Relaxed structures from a DFT study of Zn on Ga's site next to a vacancy of P in GaP (F-43m)

They can include metastable forms, forms that only their symmetry keeps from distorting, and reference structures, such as a clean host or a free molecule. Many lattices were held, and may come from another functional. Learned potentials proposed many of the starting structures, and made any amorphous part.

A supercell with the defect (255 Ga, 256 P and 1 Zn atoms, charge -1), relaxed in r2SCAN:
512
Lattice="0 0 21.8077 0 21.8078 0 -21.8078 0 0" pbc="T T T"
Ga -16.356 0 0.002
Ga -10.904 0 0
Ga -19.083 2.724 0.001
Ga -13.63 2.726 0.001
Ga -8.178 2.726 -0.001
Ga -2.725 2.724 -0.001
Ga -16.356 5.452 0
Ga -10.904 5.452 0
Ga -5.452 5.452 0
Ga 0 5.452 0
Ga -19.083 8.18 -0.001
Ga -13.63 8.178 -0.001
Ga -8.178 8.178 0.001
Ga -2.725 8.18 0.001
Ga -10.904 10.904 0
Ga -5.452 10.904 0.002
Ga 0 10.914 0
Ga -13.632 13.631 -0.001
Ga -8.176 13.631 0.001
Ga -2.714 13.642 0.024
Ga -16.366 16.356 0
Ga -10.904 16.356 0
Ga -5.442 16.356 0
Zn -0.002 16.352 0.002
Ga -19.095 19.069 0.025
Ga -13.632 19.081 0.001
Ga -8.176 19.081 -0.001
Ga 0 21.798 0
P -20.445 1.362 1.363
P -14.991 1.365 1.363
P -9.541 1.363 1.363
P -4.089 1.363 1.364
P -17.719 4.089 1.363
P -12.267 4.089 1.363
P -6.815 4.089 1.363
P -1.363 4.089 1.363
P -20.445 6.815 1.363
P -14.993 6.815 1.363
P -9.541 6.815 1.363
P -4.089 6.815 1.363
P -17.719 9.541 1.363
P -12.267 9.541 1.363
P -6.817 9.539 1.363
P -1.363 9.542 1.363
P -20.446 12.275 1.362
P -14.993 12.267 1.364
P -9.541 12.267 1.363
P -4.095 12.261 1.362
P -17.727 14.994 1.362
P -12.267 14.993 1.363
P -6.814 14.993 1.363
P -1.358 14.998 1.358
P -20.452 17.712 1.356
P -14.994 17.719 1.363
P -9.541 17.719 1.363
P -4.081 17.719 1.362
P -12.267 20.445 1.363
P -6.815 20.445 1.363
P -1.363 20.436 1.362
P -17.714 20.45 1.362
Ga -13.63 0 2.726
Ga -8.177 -0.001 2.725
Ga -16.356 2.725 2.726
Ga -10.904 2.726 2.726
Ga -5.451 2.725 2.725
Ga 0.001 2.724 2.725
Ga -19.082 5.452 2.726
Ga -13.63 5.452 2.726
Ga -8.178 5.452 2.726
Ga -2.726 5.452 2.726
Ga -16.357 8.179 2.725
Ga -10.904 8.178 2.726
Ga -5.452 8.178 2.726
Ga -0.001 8.18 2.725
Ga -19.088 10.911 2.72
Ga -13.631 10.905 2.725
Ga -8.178 10.904 2.726
Ga -2.727 10.907 2.726
Ga -16.363 13.636 2.72
Ga -10.904 13.63 2.726
Ga -5.449 13.63 2.726
Ga -0.025 13.642 2.714
Ga -2.714 16.331 2.713
Ga -19.094 16.381 2.713
Ga -13.632 16.357 2.725
Ga -8.176 16.355 2.725
Ga -21.782 19.069 2.713
Ga -16.359 19.083 2.726
Ga -10.904 19.082 2.726
Ga -5.445 19.076 2.72
Ga -19.081 21.805 2.726
Ga -2.72 21.801 2.72
P -17.718 1.364 4.089
P -12.267 1.363 4.089
P -6.815 1.363 4.089
P -1.364 1.363 4.089
P -20.445 4.089 4.089
P -14.993 4.089 4.089
P -9.541 4.089 4.089
P -4.089 4.089 4.089
P -17.719 6.815 4.089
P -12.267 6.815 4.089
P -6.815 6.815 4.089
P -1.363 6.815 4.089
P -20.445 9.541 4.089
P -14.993 9.541 4.089
P -9.541 9.541 4.089
P -4.09 9.54 4.089
P -17.719 12.268 4.088
P -12.267 12.267 4.089
P -6.816 12.266 4.089
P -1.362 12.261 4.095
P -20.445 14.994 4.081
P -14.993 14.992 4.089
P -9.541 14.993 4.089
P -4.095 14.994 4.094
P -17.713 17.718 4.095
P -12.267 17.719 4.089
P -6.815 17.72 4.089
P -1.362 17.718 4.08
P -14.992 20.446 4.09
P -9.541 20.445 4.089
P -4.088 20.444 4.088
P -20.446 20.45 4.094
Ga -5.45 -0.002 5.45
Ga -16.358 10.906 5.45
Ga -19.088 13.636 5.445
Ga -2.727 13.63 5.449
Ga 0 16.356 5.442
Ga -19.082 19.083 5.449
Ga -2.72 19.076 5.445
Ga -21.806 0 5.452
Ga -16.356 0 5.451
Ga -10.904 0 5.452
Ga -19.082 2.725 5.452
Ga -13.63 2.726 5.452
Ga -8.178 2.725 5.451
Ga -2.725 2.725 5.451
Ga -16.356 5.452 5.452
Ga -10.904 5.452 5.452
Ga -5.452 5.452 5.452
Ga 0 5.452 5.452
Ga -19.083 8.179 5.451
Ga -13.63 8.178 5.451
Ga -8.178 8.178 5.451
Ga -2.726 8.178 5.452
Ga -10.904 10.904 5.452
Ga -5.452 10.905 5.451
Ga -0.002 10.904 5.452
Ga -13.631 13.631 5.451
Ga -8.178 13.63 5.451
Ga -16.355 16.358 5.452
Ga -10.904 16.356 5.452
Ga -5.452 16.354 5.452
Ga -13.63 19.082 5.452
Ga -8.177 19.081 5.451
P -20.445 1.365 6.817
P -14.993 1.363 6.815
P -9.541 1.363 6.815
P -4.089 1.363 6.815
P -17.719 4.089 6.815
P -12.267 4.089 6.815
P -6.815 4.089 6.815
P -1.363 4.089 6.815
P -20.445 6.815 6.815
P -14.993 6.815 6.815
P -9.541 6.815 6.815
P -4.089 6.815 6.815
P -17.719 9.541 6.815
P -12.267 9.541 6.815
P -6.815 9.541 6.815
P -1.363 9.539 6.817
P -20.444 12.267 6.815
P -14.993 12.267 6.815
P -9.541 12.267 6.815
P -4.09 12.267 6.816
P -17.719 14.993 6.815
P -12.267 14.993 6.815
P -6.817 14.993 6.817
P -1.363 14.993 6.814
P -20.445 17.719 6.814
P -14.991 17.719 6.817
P -9.541 17.719 6.815
P -4.089 17.719 6.814
P -17.718 20.445 6.816
P -12.267 20.445 6.815
P -6.815 20.445 6.815
P -1.363 20.445 6.814
Ga -19.082 0 8.177
Ga -13.63 0 8.178
Ga -8.177 -0.001 8.177
Ga -2.725 -0.001 8.177
Ga -16.356 2.726 8.178
Ga -10.904 2.726 8.178
Ga -5.451 2.725 8.177
Ga 0 2.726 8.178
Ga -19.082 5.452 8.178
Ga -13.63 5.452 8.178
Ga -8.178 5.452 8.178
Ga -2.726 5.452 8.178
Ga -16.357 8.179 8.177
Ga -10.904 8.178 8.178
Ga -5.451 8.178 8.178
Ga -0.001 8.178 8.178
Ga -19.083 10.905 8.177
Ga -13.63 10.904 8.177
Ga -8.178 10.904 8.178
Ga -2.726 10.905 8.177
Ga -16.357 13.631 8.177
Ga -10.904 13.63 8.178
Ga -5.452 13.63 8.177
Ga -0.001 13.631 8.176
Ga -19.083 16.357 8.176
Ga -13.63 16.356 8.178
Ga -8.178 16.355 8.178
Ga -2.725 16.355 8.176
Ga -16.356 19.082 8.178
Ga -10.904 19.082 8.178
Ga -5.451 19.081 8.177
Ga 0.001 19.081 8.176
P -17.719 1.363 9.541
P -12.267 1.363 9.541
P -6.815 1.363 9.541
P -1.363 1.363 9.541
P -20.445 4.089 9.541
P -14.993 4.089 9.541
P -9.541 4.089 9.541
P -4.089 4.089 9.541
P -17.719 6.815 9.541
P -12.267 6.815 9.541
P -6.815 6.815 9.541
P -1.363 6.815 9.541
P -20.445 9.541 9.541
P -14.993 9.541 9.541
P -9.541 9.541 9.541
P -4.089 9.541 9.541
P -17.719 12.267 9.541
P -12.267 12.267 9.541
P -6.815 12.267 9.541
P -1.363 12.267 9.541
P -20.445 14.993 9.541
P -14.993 14.993 9.541
P -9.541 14.993 9.541
P -4.089 14.993 9.541
P -17.719 17.719 9.541
P -12.267 17.719 9.541
P -6.815 17.719 9.541
P -1.363 17.719 9.541
P -20.445 20.445 9.541
P -14.993 20.445 9.541
P -9.541 20.445 9.541
P -4.089 20.445 9.541
Ga -16.356 0 10.904
Ga -10.904 0 10.904
Ga -5.452 0 10.904
Ga 0 0 10.904
Ga -19.082 2.726 10.904
Ga -13.63 2.726 10.904
Ga -8.178 2.726 10.904
Ga -2.726 2.726 10.904
Ga -16.356 5.452 10.904
Ga -10.904 5.452 10.904
Ga -5.452 5.452 10.904
Ga 0 5.452 10.904
Ga -19.082 8.178 10.904
Ga -13.63 8.178 10.904
Ga -8.178 8.178 10.904
Ga -2.726 8.178 10.904
Ga -16.356 10.904 10.904
Ga -10.904 10.904 10.904
Ga -5.452 10.904 10.904
Ga 0 10.904 10.904
Ga -19.082 13.63 10.904
Ga -13.63 13.63 10.904
Ga -8.178 13.63 10.904
Ga -2.726 13.63 10.904
Ga -16.356 16.356 10.904
Ga -10.904 16.356 10.904
Ga -5.452 16.356 10.904
Ga 0 16.356 10.904
Ga -19.082 19.082 10.904
Ga -13.63 19.082 10.904
Ga -8.178 19.082 10.904
Ga -2.726 19.082 10.904
P -20.445 1.363 12.267
P -14.993 1.363 12.267
P -9.541 1.363 12.267
P -4.089 1.363 12.267
P -17.719 4.089 12.267
P -12.267 4.089 12.267
P -6.815 4.089 12.267
P -1.363 4.089 12.266
P -20.445 6.815 12.266
P -14.993 6.815 12.267
P -9.541 6.815 12.267
P -4.089 6.815 12.267
P -17.719 9.541 12.267
P -12.267 9.541 12.267
P -6.815 9.541 12.267
P -1.363 9.541 12.267
P -20.445 12.267 12.267
P -14.993 12.267 12.267
P -9.541 12.267 12.267
P -4.089 12.267 12.267
P -17.719 14.993 12.267
P -12.267 14.993 12.266
P -6.815 14.993 12.267
P -1.363 14.993 12.267
P -20.445 17.719 12.267
P -14.993 17.719 12.267
P -9.541 17.719 12.266
P -4.089 17.719 12.267
P -17.718 20.445 12.267
P -12.267 20.445 12.267
P -6.815 20.445 12.267
P -1.363 20.445 12.267
Ga -19.083 -0.001 13.631
Ga -13.63 0 13.63
Ga -8.178 0 13.63
Ga -2.726 0 13.63
Ga -16.356 2.726 13.63
Ga -10.904 2.726 13.63
Ga -5.452 2.726 13.63
Ga -0.001 2.726 13.63
Ga -19.082 5.452 13.63
Ga -13.63 5.452 13.63
Ga -8.178 5.452 13.63
Ga -2.726 5.452 13.63
Ga -16.356 8.178 13.63
Ga -10.904 8.178 13.63
Ga -5.451 8.178 13.63
Ga 0.001 8.178 13.63
Ga -19.082 10.904 13.63
Ga -13.63 10.904 13.63
Ga -8.178 10.904 13.63
Ga -2.725 10.905 13.631
Ga -16.356 13.63 13.63
Ga -10.904 13.63 13.63
Ga -5.451 13.631 13.631
Ga 0.001 13.63 13.632
Ga -19.082 16.355 13.632
Ga -13.63 16.355 13.63
Ga -8.178 16.356 13.63
Ga -2.725 16.356 13.632
Ga -16.357 19.081 13.631
Ga -10.904 19.082 13.63
Ga -5.452 19.082 13.63
Ga -0.001 19.081 13.632
P -17.719 1.363 14.993
P -12.267 1.363 14.993
P -6.815 1.363 14.993
P -1.363 1.365 14.991
P -20.445 4.089 14.993
P -14.993 4.089 14.993
P -9.541 4.089 14.993
P -4.089 4.089 14.993
P -17.719 6.815 14.993
P -12.267 6.815 14.993
P -6.815 6.815 14.993
P -1.363 6.815 14.993
P -20.445 9.539 14.991
P -14.993 9.541 14.993
P -9.541 9.541 14.993
P -4.089 9.541 14.993
P -17.718 12.267 14.992
P -12.267 12.267 14.993
P -6.815 12.267 14.993
P -1.364 12.267 14.993
P -20.445 14.993 14.993
P -14.991 14.993 14.991
P -9.541 14.993 14.993
P -4.089 14.992 14.993
P -17.719 17.72 14.993
P -12.267 17.719 14.993
P -6.817 17.719 14.991
P -1.363 17.719 14.993
P -20.444 20.445 14.993
P -14.993 20.445 14.993
P -9.541 20.445 14.993
P -4.089 20.445 14.992
Ga -16.358 -0.002 16.358
Ga -10.904 0 16.356
Ga -5.451 -0.001 16.356
Ga -0.002 0 16.356
Ga -19.083 2.725 16.357
Ga -13.63 2.726 16.356
Ga -8.178 2.726 16.356
Ga -2.726 2.725 16.356
Ga -16.356 5.452 16.356
Ga -10.904 5.452 16.356
Ga -5.452 5.452 16.356
Ga 0 5.452 16.356
Ga -19.082 8.178 16.356
Ga -13.63 8.178 16.356
Ga -8.177 8.178 16.356
Ga -2.725 8.179 16.357
Ga -21.806 10.904 16.356
Ga -16.356 10.904 16.356
Ga -10.904 10.904 16.356
Ga -5.45 10.906 16.358
Ga -19.082 13.63 16.359
Ga -13.631 13.63 16.356
Ga -8.177 13.631 16.357
Ga -2.72 13.636 16.363
Ga -16.356 16.354 16.356
Ga -10.904 16.356 16.356
Ga -5.452 16.358 16.355
Ga 0 16.356 16.366
Ga -19.088 19.076 16.363
Ga -13.631 19.081 16.357
Ga -8.178 19.082 16.356
Ga -2.726 19.082 16.359
P -20.444 1.363 17.719
P -14.993 1.363 17.718
P -9.541 1.363 17.719
P -4.089 1.364 17.718
P -17.718 4.089 17.718
P -12.267 4.089 17.719
P -6.815 4.089 17.719
P -1.363 4.089 17.718
P -20.445 6.815 17.719
P -14.993 6.815 17.719
P -9.541 6.815 17.719
P -4.089 6.815 17.718
P -17.718 9.54 17.718
P -12.267 9.541 17.719
P -6.815 9.541 17.719
P -1.363 9.541 17.719
P -20.446 12.262 17.713
P -14.992 12.266 17.718
P -9.541 12.267 17.718
P -4.089 12.267 17.719
P -17.713 14.994 17.713
P -12.267 14.993 17.718
P -6.815 14.993 17.719
P -1.362 14.993 17.727
P -20.445 17.718 17.726
P -14.993 17.72 17.719
P -9.541 17.719 17.719
P -4.094 17.718 17.713
P -17.719 20.445 17.719
P -12.267 20.445 17.718
P -6.816 20.445 17.718
P -1.362 20.45 17.713
Ga -13.631 -0.001 19.083
Ga -8.177 0 19.082
Ga -16.357 2.725 19.083
Ga -10.904 2.726 19.082
Ga -5.452 2.725 19.082
Ga -0.001 2.724 19.082
Ga -19.082 5.452 19.082
Ga -13.63 5.452 19.082
Ga -8.178 5.452 19.082
Ga -2.726 5.452 19.082
Ga -16.356 8.178 19.082
Ga -10.904 8.178 19.082
Ga -5.451 8.179 19.083
Ga 0.001 8.18 19.083
Ga -19.081 10.907 19.081
Ga -13.63 10.904 19.082
Ga -8.177 10.905 19.083
Ga -2.72 10.911 19.088
Ga -21.783 13.643 19.094
Ga -16.359 13.63 19.081
Ga -10.904 13.63 19.082
Ga -5.445 13.636 19.087
Ga -19.094 16.331 19.094
Ga -13.632 16.355 19.082
Ga -8.176 16.357 19.083
Ga -2.714 16.38 19.094
Ga -16.363 19.076 19.088
Ga -10.904 19.082 19.082
Ga -5.449 19.082 19.081
Ga -0.024 19.069 19.094
Ga -19.088 21.801 19.088
Ga -2.726 21.805 19.082
P -17.719 1.363 20.444
P -12.267 1.363 20.445
P -6.817 1.365 20.445
P -1.363 1.362 20.445
P -20.445 4.089 20.445
P -14.993 4.089 20.445
P -9.541 4.089 20.445
P -4.089 4.089 20.445
P -17.719 6.815 20.445
P -12.267 6.815 20.445
P -6.815 6.815 20.445
P -1.363 6.815 20.445
P -20.445 9.542 20.445
P -14.991 9.539 20.445
P -9.541 9.541 20.445
P -4.089 9.541 20.444
P -17.713 12.261 20.446
P -12.267 12.267 20.445
P -6.815 12.267 20.444
P -1.362 12.275 20.445
P -14.994 14.993 20.445
P -9.541 14.993 20.445
P -4.082 14.993 20.445
P -17.727 17.719 20.445
P -12.267 17.719 20.445
P -6.814 17.719 20.445
P -20.446 20.437 20.445
P -14.993 20.445 20.444
P -9.541 20.445 20.445
P -4.094 20.45 20.446
P -20.451 14.999 20.452
P -1.355 17.711 20.451
Ga -5.452 0 21.805
Ga -16.356 10.904 21.805
Ga -19.094 13.642 21.783
Ga -2.712 19.068 21.782
